Computed values

## H$_{6}$Li$_{2}$O$_{6}$Pt [P$\bar{3}$], -2.25% (0001) biaxial strain, out-of-plane dimension fixed
HSE06+D3 results
⟨d$_{NN}$⟩: 1.177 Å
minimum distance from H to its nearest neighbors: 0.973 Å
maximum distance from H to its first-shell neighbors: 0.973 Å

## TiSe3 [P21/m], +1.2% shear strain between [010] and [100]
r2SCAN+D3(BJ) results
⟨d$_{NN}$⟩: 2.452 Å
minimum distance from Ti to its nearest neighbors: 2.588 Å
maximum distance from Ti to its first-shell neighbors: 2.842 Å

## SSnTe [I2$_{1}$2$_{1}$2$_{1}$], -3% axial strain along [100] at fixed cross-section
HSE06 results
⟨d$_{NN}$⟩: 2.526 Å
minimum distance from Te to its nearest neighbors: 2.739 Å
maximum distance from Te to its first-shell neighbors: 2.739 Å

## MgPdRhY [F$\bar{4}$3m], with the lattice vectors of MgYPdAg
r²SCAN results
⟨d$_{NN}$⟩: 2.963 Å
mean bond length between the Rh site and its 8 nearest neighbours: 2.963 Å

## zinc-blende ZnS [F-43m], +1.5% shear strain between [110] and [001]
r²SCAN results
⟨d$_{NN}$⟩: 2.329 Å
minimum distance from Zn to its nearest neighbors: 2.329 Å
maximum distance from Zn to its first-shell neighbors: 2.337 Å

## Ga2GeSb2Te7 [P-3m1], on the lattice of Sc2GeSb2Te7
r2SCAN+rVV10 results
⟨d$_{NN}$⟩: 2.911 Å
mean bond length between the Ga site and its 6 nearest neighbours: 2.931 Å

## Al$_{7}$As$_{4}$Sb$_{3}$ [R3m], with the lattice vectors of Al$_{7}$P$_{4}$Sb$_{3}$
r²SCAN results
⟨d$_{NN}$⟩: 2.467 Å
mean bond length between the As site and its 4 nearest neighbours: 2.455 Å

## AgCd$_{2}$Ga [R3m], with the lattice vectors of AgZn$_{2}$Ga
r²SCAN results
⟨d$_{NN}$⟩: 2.723 Å
mean bond length between the Cd site and its 12 nearest neighbours: 2.824 Å

## ordered BeHg$_{0.5}$Zn$_{0.5}$Se$_{2}$ [Cm], +5.4% shear deformation between [100] and [010]
r²SCAN results
⟨d$_{NN}$⟩: 2.309 Å
minimum distance from Se to its nearest neighbors: 2.194 Å
maximum distance from Se to its first-shell neighbors: 2.622 Å

## gamma-CuTi, +1.5% shear deformation between [100] and [001]
r²SCAN results
⟨d$_{NN}$⟩: 2.566 Å
minimum distance from Cu to its nearest neighbors: 2.523 Å
maximum distance from Cu to its first-shell neighbors: 2.716 Å

## Hf3TaPd2 [P4mm], on the lattice of Hf3ZrPd2
r²SCAN results
⟨d$_{NN}$⟩: 2.871 Å
mean bond length between the Ta site and its 14 nearest neighbours: 3.084 Å

## AlAsBiIn [P222$_{1}$], with the lattice vectors of InAlAsSb
r²SCAN results
⟨d$_{NN}$⟩: 2.577 Å
mean bond length between the Bi site and its 4 nearest neighbours: 2.747 Å

## MgZrRu4 [F-43m], on the lattice of MgZrCo4
r²SCAN results
⟨d$_{NN}$⟩: 2.562 Å
mean bond length between the Ru site and its 6 nearest neighbours: 2.428 Å

## monoclinic Sc2HgSe2Te2 [C2], on the lattice of HgGa2Se2Te2
HSE06 results
⟨d$_{NN}$⟩: 2.613 Å
mean bond length between the Sc site and its 4 nearest neighbours: 2.641 Å

## Ag$_{2}$NiO$_{4}$Pd [P2/m], +2% (001) biaxial strain, out-of-plane dimension fixed
r²SCAN results
⟨d$_{NN}$⟩: 2.002 Å
minimum distance from Ag to its nearest neighbors: 2.137 Å
maximum distance from Ag to its first-shell neighbors: 2.173 Å

## CGeSi$_{2}$ [Pmm2], -2.25% axial strain along [010] at fixed cross-section
PBEsol results
⟨d$_{NN}$⟩: 2.055 Å